Simulation summary

At the r2SCAN level, CsSmHf2O6 in Pmc21 (remark: 4f levels left out) shows a calculated E_gap of 4.45 eV.

According to r2SCAN+rVV10, BBr₄Na in I4₁/a has a calculated E_gap of 4.27 eV.

At the HSE06 level, CuDy₂RbSe₄ in Cmcm (remark: 4f levels left out) shows a calculated E_gap of 1.73 eV.

According to r2SCAN, MoNaNbO₆ in P1 has a calculated E_gap of 2.36 eV.

According to r2SCAN+rVV10, KNa5H4F2 in P-3m1 has a calculated E_gap of 4.07 eV.

According to DD-r2SCANH with spin-orbit coupling, InAlTeO6 in P312 has a calculated E_gap of 5.36 eV.

At the HSE06 level, LiWN2H3 in P-6m2 shows a calculated E_gap of 2.39 eV.

At the r2SCAN+rVV10 level, Ba₂LaSb₂ in P3̄m1 shows a calculated E_gap of 0.00 eV.

At the HSE06 level, F₃O₃Pb₃Rb in R3 shows a calculated E_gap of 1.93 eV.

According to HSE06, GeMn₃Te₄ in R3̄m has a calculated E_gap of 0.96 eV.

At the DD-r2SCANH level, F₄MgNa₂ in I4/mmm shows a calculated E_gap of 12.59 eV.

According to DD-r2SCANH with spin-orbit coupling, F₄MgTl₂ in I4/mmm has a calculated E_gap of 5.82 eV.